Computed values

Formula, Space group, System, Theory, Static relative permittivity
Rb2SnF6, P-3m1, on the lattice of Rb2GeF6, GGA-PBE, 6.3